{"compound": "tetragonal Ga₂AgIr₄Fe", "space_group": "P4/mmm, #123", "method": "DFT (r2SCAN)", "remark": "doubtful: it includes the strain energy of another functional's geometry", "E_f [eV atom⁻¹]": -0.1}
{"compound": "tetragonal Ga₂Rh₄CrAl", "space_group": "P4/mmm, #123", "method": "DFT (PBEsol)", "E_f [eV atom⁻¹]": -0.6}
{"compound": "tetragonal Pd₆SbTe₂", "space_group": "I4mm, #107", "method": "DFT (LDA)", "remark": "doubtful: it includes the strain energy of another functional's geometry", "E_f [eV atom⁻¹]": -0.4}
{"compound": "Gd2S3-type yttrium oxide", "space_group": "Pnma, #62", "method": "SevenNet-0 (machine-learned potential)", "E_f [eV atom⁻¹]": -3.5, "measured": "Y2O3 (Ia-3): formation enthalpy = -440 kcal/mol (298 K)"}
{"compound": "tetragonal VCo₂Si₂", "space_group": "I4/mmm, #139", "method": "DFT (PBEsol)", "E_f [eV atom⁻¹]": -0.4}
{"compound": "monoclinic GaAlO₃", "space_group": "C2/c, #15", "method": "SCAN", "remark": "doubtful: it includes the strain energy of another functional's geometry", "E_f [eV atom⁻¹]": -2.8}
{"compound": "Hf4VMoN4", "space_group": "Cm", "method": "DFT (r2SCAN)", "E_f [eV atom⁻¹]": -1.4}
{"compound": "Cs4SrCaMg2Bi4", "space_group": "P1", "method": "DFT (PBEsol)", "E_f [eV atom⁻¹]": -0.6}
{"compound": "rhombohedral Bi₂Cu₃KRb₂", "space_group": "R3̄m, #166", "method": "SOGGA", "E_f [eV atom⁻¹]": 0.0}
{"compound": "tetragonal Li₃Ba₂Se₂Te₂", "space_group": "I4/mmm, #139", "method": "DFT (r2SCAN)", "E_f [eV atom⁻¹]": -1.4}
{"compound": "monoclinic Pt₂Zr₂S₃Se₅", "space_group": "Pm, #6", "method": "rev-vdW-DF2", "E_f [eV atom⁻¹]": -0.9}
{"compound": "tetragonal HfScSb", "space_group": "P4/nmm, #129", "method": "PET-OMAD-S (machine-learned potential)", "E_f [eV atom⁻¹]": -0.7}
{"compound": "LaGa", "space_group": "Pm-3m", "method": "DFT (r2SCAN)", "E_f [eV atom⁻¹]": -0.6}
{"compound": "sinoite (disilicon dinitride oxide)", "method": "SevenNet-l3i5+D3(BJ) (machine-learned potential)", "E_f [eV atom⁻¹]": -1.7, "measured": "formation enthalpy = -925 kJ/mol, or -1.917 eV/atom (sinoite, 298.15 K)"}
{"compound": "trigonal GaInSTe", "space_group": "P3m1, #156", "method": "HSE06+D3(BJ)", "remark": "doubtful: it includes the strain energy of another functional's geometry", "E_f [eV atom⁻¹]": -0.5}
{"compound": "EuGaGe", "space_group": "P63/mmc", "method": "SevenNet-0 (machine-learned potential)", "E_f [eV atom⁻¹]": -0.6}
{"compound": "rhombohedral Mo₃V₂", "space_group": "R3̄m, #166", "method": "r²SCAN-L", "remark": "doubtful: it includes the strain energy of another functional's geometry", "E_f [eV atom⁻¹]": -0.1}
{"compound": "tetragonal Al₅Ru₂Ta", "space_group": "I4/mmm, #139", "method": "DFT (PBEsol)", "E_f [eV atom⁻¹]": -0.4}
{"compound": "AgCuIn2Te4", "space_group": "I-42m", "method": "DFT (r2SCAN)", "E_f [eV atom⁻¹]": -0.4}
{"compound": "tetragonal Pd₆ZrHf", "space_group": "P4/mmm, #123", "method": "PET-OMat-S (machine-learned potential)", "E_f [eV atom⁻¹]": -0.8}
{"compound": "monoclinic MnLiI₄", "space_group": "P2/m, #10", "method": "DFT (r2SCAN)", "remark": "doubtful: it includes the strain energy of another functional's geometry", "E_f [eV atom⁻¹]": -1.0}
{"compound": "orthorhombic Al₆Cu₂CaSr", "space_group": "Amm2, #38", "method": "DFT (PBEsol)", "E_f [eV atom⁻¹]": -0.3}
{"compound": "tetragonal CuAg₂Co", "space_group": "P4/mmm, #123", "method": "rSCAN", "remark": "doubtful: it includes the strain energy of another functional's geometry", "E_f [eV atom⁻¹]": 0.3}
{"compound": "HfZrAg", "space_group": "P4/mmm", "method": "PET-MAD-S 1.6 (machine-learned potential)", "E_f [eV atom⁻¹]": -0.1}
{"compound": "cubic AgSrBaSb", "space_group": "F4̄3m, #216", "method": "DFT (PBEsol)", "E_f [eV atom⁻¹]": -0.7}
{"compound": "trigonal Mg₂SiS₄", "space_group": "P3̄m1, #164", "method": "hybrid DFT (HSE06)", "E_f [eV atom⁻¹]": -1.2}
{"compound": "tetragonal TlPd₂La₂", "space_group": "P4/mbm, #127", "method": "MACE-MPA-0 (machine-learned potential)", "E_f [eV atom⁻¹]": -0.8}
{"compound": "orthorhombic Ti₃Nb₂ZrGe₂Si", "space_group": "Amm2, #38", "method": "optB86b-vdW", "remark": "doubtful: it includes the strain energy of another functional's geometry", "E_f [eV atom⁻¹]": -0.7}
{"compound": "rhombohedral C₅N₄", "space_group": "R3c, #161", "method": "r²SCAN+D4", "E_f [eV atom⁻¹]": 0.7}
{"compound": "Pd4Cd3", "space_group": "R-3", "method": "DFT (PBEsol)", "E_f [eV atom⁻¹]": -0.4}
{"compound": "Au2In2Bi", "space_group": "P-3m1", "method": "DFT (LDA)", "remark": "doubtful: it includes the strain energy of another functional's geometry", "E_f [eV atom⁻¹]": 0.0}
{"compound": "orthorhombic AgKO₂", "space_group": "Pmmm, #47", "method": "MACE-MPA-0 (machine-learned potential)", "E_f [eV atom⁻¹]": -0.8}